DFT results

According to DFT-PBEsol, CaFe2Al3 [Cmcm] has an a-axis lattice constant of 9.719 Å, a cell length b of 8.065 Å and a lattice constant c of 5.075 Å.

According to DFT (r2SCAN), Al<sub>4</sub>Fe<sub>7</sub>Ge<sub>6</sub> [No. 229] (remark: doubtful) has an a-axis lattice constant of 7.695 Å.

According to DFT (r2SCAN), silicon replacing carbon (site 4 of 4) in Mo<sub>2</sub>Ti<sub>5</sub>C<sub>7</sub> [No. 166] (dopant: Si, 4.76%) has an a-axis lattice constant of 3.082 Å, a lattice constant c of 53.26 Å, a mean dopant-site bond length (CN = 6) of 2.358 Å and an atomic volume change ΔΩ/Ω<sub>0</sub> of 2.490 %.

At the DFT (r2SCAN) level, Mo substituting for Ni in L10 NiPt [P4/mmm] (1 in 16) shows an a-axis lattice constant of 2.708 Å, a lattice constant c of 3.614 Å, a mean dopant-site bond length (CN = 12) of 2.666 Å and an atomic volume change ΔΩ/Ω<sub>0</sub> of 1.009 %.

At the r²SCAN+D3(BJ) level, iodine replacing selenium (site 6 of 6) in TiHfSSe<sub>3</sub> [No. 156] (on 1 of 18 sublattice sites) shows an a-axis lattice constant of 3.625 Å, a lattice constant c of 24.28 Å, a mean dopant-site bond length (CN = 3) of 2.931 Å and an atomic volume change ΔΩ/Ω<sub>0</sub> of 0.968 %.

At the DFT (r2SCAN) level, Ir substituting for Ni in hcp Ni [P63/mmc] (1 in 36) shows an a-axis lattice constant of 2.456 Å, a lattice constant c of 4.084 Å, a mean dopant-site bond length (CN = 12) of 2.499 Å and an atomic volume change ΔΩ/Ω<sub>0</sub> of 1.298 %.

According to DFT (r2SCAN), tin replacing aluminum in AlNi<sub>3</sub>Ca<sub>2</sub>Si<sub>4</sub> [No. 115] (on 1 of 4 sublattice sites) has an a-axis lattice constant of 3.959 Å, a lattice constant c of 10.06 Å, a mean dopant-site bond length (CN = 8) of 2.724 Å and an atomic volume change ΔΩ/Ω<sub>0</sub> of 1.221 %.

At the DFT (r2SCAN) level, Ga<sub>4</sub>InAs<sub>3</sub>Sb<sub>2</sub> [No. 160] shows an a-axis lattice constant of 4.206 Å and a lattice constant c of 51.58 Å.

At the DFT (r2SCAN) level, yttrium replacing tantalum in Ta<sub>4</sub>N<sub>5</sub> [No. 87] (on 1 of 16 sublattice sites) shows an a-axis lattice constant of 6.929 Å, a lattice constant c of 4.271 Å, a mean dopant-site bond length (CN = 6) of 2.264 Å and an atomic volume change ΔΩ/Ω<sub>0</sub> of 2.042 %.

At the r²SCAN+D3(BJ) level, tungsten replacing molybdenum (site 1 of 2) in Mo<sub>2</sub>TaZrS<sub>8</sub> [No. 25] (on 1 of 4 sublattice sites) shows an a-axis lattice constant of 3.293 Å, a cell length b of 12.23 Å, a lattice constant c of 5.761 Å, a mean dopant-site bond length (CN = 6) of 2.417 Å and an atomic volume change ΔΩ/Ω<sub>0</sub> of 0.100 %.

According to DFT (r2SCAN), niobium replacing scandium in Sc<sub>2</sub>MgSi<sub>2</sub> [No. 127] (on 1 of 12 sublattice sites) has an a-axis lattice constant of 6.861 Å, a lattice constant c of 3.897 Å, a mean dopant-site bond length (CN = 6) of 2.756 Å and an atomic volume change ΔΩ/Ω<sub>0</sub> of -1.599 %.

According to DFT (r2SCAN), hexagonal Cr<sub>2</sub>N has an a-axis lattice constant of 4.739 Å, a lattice constant c of 4.381 Å, a theoretical density of 6.899 g/cm³, an average nearest-neighbor distance of 1.907 Å and a shortest interatomic distance d<sub>min</sub> of 1.900 Å. In experiments on it, a = 4.76, c = 4.438 Å (hexagonal) and the density is 6.51 g/cm³ (hexagonal, theoretical).